Computed values

TiN electrode on the HfO2/SiO2 bilayer (1.8 nm/0.4 nm) with 3 N at the O plane and 1 Sc at the cap plane | GGA-PBE | work of separation: 7.29 J/m²
TiC/HfO2/SiO2 structure (t_HfO2 = 2.1 nm, t_SiO2 = 0.5 nm) whose cap plane contains 1 Al, oxygen plane 3 empty site(s), contact plane 4 empty site(s) and second plane 3 N plus 1 O | PBEsol rigid separation | work of separation: 10.3 J/m²
CoSi2 on Si, type B, 1/3 Al in plane 0, doped to 3 × 10²⁰ cm⁻³ | GGA-PBE | work of separation: 3.11 J/m²
type-B NiSi2/Si interface at a doping concentration of 2.5 × 10²⁰ cm⁻³ | GGA-PBEsol | work of separation: 2.65 J/m²